{"compound": "Fr3KBr4", "space_group": "Cmmm", "method": "rSCAN", "average electron effective mass [m0]": 0.36}
{"compound": "C6Cl4BrNO", "space_group": "P2_1", "method": "rVV10", "remark": "doubtful", "average electron effective mass [m0]": 7.01}
{"compound": "Mg2Al2Se5", "space_group": "P-3m1", "method": "PBEsol+D3(BJ)", "average electron effective mass [m0]": 0.18}
{"compound": "K2Ge2H4ICl", "space_group": "Pm", "method": "r²SCAN", "remark": "doubtful", "average electron effective mass [m0]": 0.41}
{"compound": "C6H4BBrO2", "space_group": "C2/c", "system": "-2.25% biaxial strain in the (001) plane", "method": "r²SCAN+D3(BJ)", "average electron effective mass [m0]": 1.43}
{"compound": "LaScAl2O6", "space_group": "Imm2", "system": "+0.8% biaxial strain in the (001) plane", "method": "vdW-DF", "average electron effective mass [m0]": 1.76}
{"compound": "CCl4", "space_group": "I-42m", "method": "r²SCAN+D3(BJ)", "average electron effective mass [m0]": 1.59}
{"compound": "Cd2HgZn2Te5", "space_group": "R3m", "system": "R3m order with 30% unlike pairs", "method": "r²SCAN", "average electron effective mass [m0]": 0.07}
{"compound": "C8H20Cu2I2N4S4", "space_group": "P-1", "method": "r²SCAN+D3(BJ)", "remark": "doubtful", "average electron effective mass [m0]": 9.02}
{"compound": "BaS", "space_group": "Pm-3m", "system": "at 1.5 GPa", "method": "GGA-PBEsol", "average electron effective mass [m0]": 0.33}
{"compound": "Kr", "space_group": "Im-3m", "method": "HSEsol", "average electron effective mass [m0]": 0.53, "lab value": "Kr (solid, Fm-3m): electron mass = 0.5 m_e (from Wannier series of methyl iodide impurity, impurity absorption spectra)"}
{"compound": "BaTeF6", "space_group": "C2/m", "method": "GGA-PBEsol", "remark": "doubtful", "average electron effective mass [m0]": 1.32}
{"compound": "C8H6S2", "space_group": "P2_1/c", "system": "uniaxial strain ∥ [001]: +0.75%", "method": "SCAN", "average electron effective mass [m0]": 2.87}
{"compound": "Sr4Ti3O10", "space_group": "I4/mmm", "system": "under an applied pressure of 12 GPa", "method": "GGA-PBEsol", "average electron effective mass [m0]": 0.56}
{"compound": "ThZrTiO6", "space_group": "Cm", "system": "-0.8% uniaxial strain along [100]", "method": "HSE", "remark": "doubtful", "average electron effective mass [m0]": 2.71}
{"compound": "Ba2BiNbO6", "space_group": "I4/m", "method": "r²SCAN", "average electron effective mass [m0]": 0.61}
{"compound": "BaCdAsF", "space_group": "P4/nmm", "system": "uniaxial strain ∥ [001]: -0.75%", "method": "LDA", "average electron effective mass [m0]": 0.23}
{"compound": "Tl2ZnF4", "space_group": "I4/mmm", "method": "GLLB-SC", "average electron effective mass [m0]": 0.53}
{"compound": "C3BrN", "space_group": "P2_1/m", "method": "r²SCAN", "average electron effective mass [m0]": 1.08}
{"compound": "P4S9", "space_group": "P2_1/c", "system": "uniaxial strain ∥ [100]: +2%", "method": "rVV10", "remark": "doubtful: two programs disagree under rVV10", "average electron effective mass [m0]": 1.71}
{"compound": "Mg4SnO5", "space_group": "I4", "method": "GGA-PBEsol", "average electron effective mass [m0]": 0.74}
{"compound": "Hf3S5Te", "space_group": "P31m", "method": "LAK", "average electron effective mass [m0]": 0.61}
{"compound": "KInP2S7", "space_group": "C2", "system": "under an applied pressure of 2 GPa", "method": "r²SCAN+D3(BJ)", "average electron effective mass [m0]": 1.20}
{"compound": "MgHgSn2P4", "space_group": "I-4", "method": "MS-PBEl", "average electron effective mass [m0]": 0.08}